When ordered Hg0.2Zn0.8Se0.2S0.4Te0.4 (No. 160) is calculated with Stillinger-Weber (force field) (remark: doubtful: the cell and its end members may not have kept one structure), the energy relative to the composition-weighted average of HgZn4Se3Te2 and HgZn4S3Te2 in their R3m forms is 7.017 meV per atom.
We ran DFT (PBEsol) on a neutral Ge vacancy (site 1 of 9) in ordered Ge0.75Si0.25 (No. 8) (36-atom host supercell, Si-rich regime) (remark: doubtful: it includes the strain energy of another functional's geometry) and found that its defect formation enthalpy ΔH_f is 2.69 eV.
When Ba2N (10-11) (No. 166) (13.4 Å thick film) is calculated with AM05, the E_surf is 0.47 J m-2.
We ran DFT (PBE) on a (010) film of NiSi (about 8 Å thick, with Pt for the outermost Ni) and found that its electron work function is 5.00 eV.
When W4Mo (C2/m) is calculated with r2SCAN meta-GGA, the DOS within ~0.4 eV of E_F is 0.464 states/eV per atom.
When α-Ga2O3 (0001) (4.5 Å thick film) is calculated with HSE06@PBE, the electron affinity is 3.36 eV. In the lab, Ga2O3 (C2/m) shows an electron affinity of 4 eV (approximate).
When a 2D form of ordered InTe0.5Se0.5 (No. 160) (2 monolayers) is calculated with revPBE+D3, the electron band mass is 0.15 m0.
When ordered Sn0.25Si0.25Ge0.5 (No. 160) is calculated with DFT (PBEsol), the atomic volume is 24.8 A^3/atom.
We ran DFT (PBE) on Pt2Ga3 (0001) (No. 164) (21.0 Å thick film) (remark: doubtful: it includes the strain energy of another functional's geometry) and found that its E_surf is 0.98 J m-2.
When C14 YOs2 (10-10) (No. 194) (13.6 Å thick film) is calculated with r2SCAN meta-GGA, the mean nearest-neighbour (NN) spacing is 2.685 angstrom, the extent of the slab's atomic coordinates along the surface normal is 12.46 angstrom and the shortest interatomic distance is 2.429 angstrom.
We ran DFT-LDA on ordered Ba0.5Sr0.5F2 (11-20) (No. 166) (8.6 Å thick film) (remark: doubtful) and found that its calculated E_gap is 6.31 eV.
We ran DFT-LDA on ordered Ta0.5Nb0.5N (100) (No. 44) (4.4 Å thick film) and found that its E_surf is 3.55 J m-2.
We ran DFT (PBE) on Ta2N (10-10) (No. 162) (18.2 Å thick film) (remark: doubtful: it includes the strain energy of another functional's geometry) and found that its E_surf is 2.89 J m-2.
We ran LAK on the (11-20) surface of GaBP2 (R3m) (7.1 Å film) and found that its electron affinity is 4.50 eV.
When a Cl-for-Se substitution in a sheet of ordered W0.5Mo0.5SSe (12.5% Cl-doped, at an in-plane biaxial strain of +2.25%) is calculated with HSE06 hybrid DFT, the IP is 4.59 eV.
When a neutral N vacancy in WTaN2 (No. 187) (36-atom supercell, referenced to the pure elements) is calculated with DFT (PBE) (remark: doubtful: it includes the strain energy of another functional's geometry), the defect formation enthalpy ΔH_f is 1.51 eV.
We ran DFT (PBEsol) on the (110) surface of L10 FePd (P4/mmm) (9.4 Å film) and found that its net magnetization is 1.69 Bohr magnetons per atom.
We ran SCAN on SrAlSnH (No. 156) (remark: doubtful: it includes the strain energy of another functional's geometry) and found that its enthalpy of formation is -0.54 eV/atom.
We ran DFT (PBE) on CoNiAs2 (No. 58) and found that its DOS within ~0.4 eV of E_F is 0.664 states/eV per atom.
When a neutral Se interstitial in ordered PtSSe0.5Te0.5 (No. 6) (24-atom supercell, referenced to the pure elements) is calculated with MACE-MPA-0 (machine-learned potential) (remark: doubtful: it includes the strain energy of another functional's geometry), the defect formation enthalpy ΔH_f is 4.04 eV.
We ran DFT (PBE) on rock-salt SrO (No. 225) and found that its lattice parameter along the a axis is 5.196 angstrom, its ρ_calc is 4.908 g/cm3, its mean nearest-neighbour (NN) spacing is 2.598 angstrom and its average nearest-neighbor distance around Sr (CN = 6) is 2.598 angstrom. In the lab, it shows a = 5.13 Å (NaCl type (B1)) and a density of 4.99 g/cm³ (rock salt, 300 K, X-ray density).
When a neutral Al vacancy in wurtzite AlN (36-atom simulation cell) is calculated with DFT-LDA, the maximum local spin moment is 0.606 μ_B.
When ordered Hf0.5Ti0.5Si2 (No. 38) is calculated with DFT (PBE), the atomic volume is 15.4 A^3/atom.
When an Y-for-Zr substitution in ordered Hf0.5Zr0.5 (No. 187) (1-in-18 doping, with -3% equibiaxial strain parallel to (0001)) is calculated with DFT-LDA, the DOS within ~0.4 eV of E_F is 1.111 states/eV per atom.